Simulation summary

Task: estimate the optB86b-vdW result for a (10-11)-cut slab of Ti3In2 (≈8-Å-thick layer, film plane {411} in the underlying cubic frame).
Answer: magnetic moment 0.25 μB per atom

Q: What does DFT (PBEsol) give for a (110)-cut slab of ScTiCo2 (thickness t ≈ 8 Å)?
A: The magnetic moment is 0.00 μB per atom.

Task: estimate the WC result for the (010) KRuO3 surface (space group P21/c) (8.2 Å slab).
Answer: magnetic moment 0.07 μB per atom

Q: What does HSE12s give for the (100) YMoO3 surface (space group Pnma) (11.8 Å slab) (remark: not the ground state)?
A: The magnetic moment is 0.60 μB per atom.